DFT results

Compound  Symmetry  Theory  Result
Al3As2P  Cmc21  GFN1-xTB (tight binding)  atomic volume 21 Å³/atom
CoCuSn2  P-3m1  DFT-PBEsol  ΘD (elastic) 302.8 K